Calculated properties

r2SCAN run on SiO2 in P6322, -2% uniaxial strain along [1-100] finished: strain energy = 1.776 meV atom⁻¹, σ (uniaxial, tension positive) = -1.390 GPa
r2SCAN run on Y7Ni2TeSe in No. 44, -1% uniaxial strain along [001] finished: strain energy = 0.534 meV atom⁻¹, σ (uniaxial, tension positive) = -0.704 GPa
r2SCAN run on CsSn2Br5 (cesium tin bromide) in No. 140, +3% uniaxial strain along [110], other dimensions held finished: strain energy = 2.189 meV atom⁻¹, σ (uniaxial, tension positive) = 0.675 GPa
PBEsol run on Cs2YScSe4 (cesium yttrium scandium selenide) in No. 164, +2.4% biaxial strain in the (11-20) plane finished: strain energy = 8.252 meV atom⁻¹, avg. in-plane stress (+ = tension) = 1.855 GPa
MACE-MPA-0 (machine-learned potential) run on CoPt2Ni3Si6 in P4mm, -0.5% uniaxial strain along [110] finished: strain energy = 0.226 meV atom⁻¹, σ (uniaxial, tension positive) = -1.153 GPa
MEAM (force field) run on Cr3Ni intermetallic in No. 223, +0.5% biaxial strain in the (001) plane finished: strain energy = 0.929 meV atom⁻¹, avg. in-plane stress (+ = tension) = 2.429 GPa
SevenNet-l3i5 (machine-learned potential) run on RhCo3Ag3Cu intermetallic in No. 115, -0.75% biaxial strain in the (110) plane finished: strain energy = 1.058 meV atom⁻¹, avg. in-plane stress (+ = tension) = -1.573 GPa
MACE-MPA-0 (machine-learned potential) run on Ti2Cu3 intermetallic in No. 129, +2.4% biaxial strain in the (001) plane finished: strain energy = 9.361 meV atom⁻¹, avg. in-plane stress (+ = tension) = 4.534 GPa
r2SCAN run on NaGaCr2O8 in C2/m, +2.4% biaxial strain in the (100) plane finished: strain energy = 5.141 meV atom⁻¹, avg. in-plane stress (+ = tension) = 2.705 GPa
CHGNet 0.3.0 (machine-learned potential) run on TaMoAuAl5 intermetallic in No. 25, +1% biaxial strain in the (100) plane (remark: doubtful: it relaxed to a cell whose proportions differ from the given one's by over 8%) finished: strain energy = 0.448 meV atom⁻¹, avg. in-plane stress (+ = tension) = 0.460 GPa
PET-OMAD-S+D3(BJ) (machine-learned potential) run on SbOBr in P4/nmm, +1.5% biaxial strain in the (001) plane (remark: doubtful: it relaxed to a cell whose proportions differ from the given one's by over 8%) finished: strain energy = 4.097 meV atom⁻¹, avg. in-plane stress (+ = tension) = 2.307 GPa
PET-MAD-S 1.6 (machine-learned potential) run on LaB4C4 in No. 187, +1.2% biaxial strain in the (0001) plane finished: strain energy = 5.641 meV atom⁻¹, avg. in-plane stress (+ = tension) = 5.631 GPa
PBEsol run on Cu2GeSSe2 in No. 36, +1.12% shear strain between [100] and [010] finished: strain energy = 0.238 meV atom⁻¹, τ_shear = 0.340 GPa
MEAM (force field) run on MnNi2 intermetallic in No. 12, +1.5% uniaxial strain along [010] finished: strain energy = 1.366 meV atom⁻¹, σ (uniaxial, tension positive) = 2.493 GPa
PBEsol run on Nb15V intermetallic in No. 65, +4.5% shear strain between [001] and [100] (remark: doubtful) finished: strain energy = 2.680 meV atom⁻¹
MACE-MPA-0+D3(BJ) (machine-learned potential) run on K2CdTiO4 (potassium cadmium titanium oxide) in No. 82, +3.38% shear strain between [001] and [110] finished: strain energy = 1.514 meV atom⁻¹, τ_shear = 0.802 GPa
HSE06 run on ScO2 (scandium oxide) in No. 12, +2.4% biaxial strain in the (001) plane, other dimensions held (remark: doubtful: two programs disagree under PBEsol) finished: strain energy = 15.95 meV atom⁻¹
SG4 run on SrIr3Ga2 in P6/mmm, +1.12% shear strain between [1-100] and [11-20] finished: strain energy = 0.582 meV atom⁻¹, τ_shear = 0.938 GPa
PET-OMat-S (machine-learned potential) run on Co3Ni2 intermetallic in No. 123, +2.25% biaxial strain in the (110) plane finished: strain energy = 6.770 meV atom⁻¹, avg. in-plane stress (+ = tension) = 4.193 GPa
LDA run on WTiS2Se2 in P-6m2, +2.4% biaxial strain in the (0001) plane finished: strain energy = 14.03 meV atom⁻¹, avg. in-plane stress (+ = tension) = 5.089 GPa
BEEF-vdW run on Sr2HgAsSb in Cmc21, +0.5% biaxial strain in the (001) plane finished: strain energy = 0.327 meV atom⁻¹, avg. in-plane stress (+ = tension) = 0.345 GPa
r2SCAN run on MoCo3Si4 (molybdenum cobalt silicide) in No. 146, -3% biaxial strain in the (10-10) plane (remark: doubtful) finished: strain energy = 27.47 meV atom⁻¹
PBEsol run on BaSi2 (barium silicide) in No. 212, +1.5% biaxial strain in the (001) plane finished: strain energy = 3.045 meV atom⁻¹, avg. in-plane stress (+ = tension) = 1.348 GPa
PET-MAD-S 1.6 (machine-learned potential) run on quartz-type GeO2, -3% uniaxial strain along [0001] finished: strain energy = 3.732 meV atom⁻¹, σ (uniaxial, tension positive) = -2.927 GPa
PET-MAD-S 1.6 (machine-learned potential) run on Y2Ga2Se (yttrium gallium selenide) in No. 166, -1.5% biaxial strain in the (0001) plane finished: strain energy = 5.527 meV atom⁻¹, avg. in-plane stress (+ = tension) = -2.675 GPa
PET-OMAD-S (machine-learned potential) run on Al4N2AsSb in Pmm2, +2% biaxial strain in the (100) plane, other dimensions held (remark: doubtful: it relaxed to a cell whose proportions differ from the given one's by over 8%) finished: strain energy = 7.130 meV atom⁻¹, avg. in-plane stress (+ = tension) = 3.156 GPa
PET-OMAD-S (machine-learned potential) run on Cd7HgS7Se in No. 160, +2% uniaxial strain along [0001] finished: strain energy = 2.045 meV atom⁻¹, σ (uniaxial, tension positive) = 1.322 GPa
PET-OMat-S (machine-learned potential) run on Sr12Si3GeO4 in No. 6, -1.5% uniaxial strain along [001] finished: strain energy = 1.257 meV atom⁻¹, σ (uniaxial, tension positive) = -1.044 GPa
PET-OMat-S (machine-learned potential) run on Cu2GeSTe2 in No. 44, +0.75% shear strain between [100] and [010] finished: strain energy = 0.109 meV atom⁻¹, τ_shear = 0.133 GPa
PET-OMAD-S (machine-learned potential) run on Ag7Zn3 intermetallic in No. 12, -3% biaxial strain in the (001) plane finished: strain energy = 9.182 meV atom⁻¹, avg. in-plane stress (+ = tension) = -3.274 GPa
PET-OMAD-S (machine-learned potential) run on Ag2Ta2Se5S in No. 8, -2% uniaxial strain along [010] finished: strain energy = 2.756 meV atom⁻¹, σ (uniaxial, tension positive) = -2.218 GPa
PET-OMat-S (machine-learned potential) run on Cu6GaSb in Pmm2, +6.75% shear strain between [001] and [100] finished: strain energy = 9.547 meV atom⁻¹, τ_shear = 3.199 GPa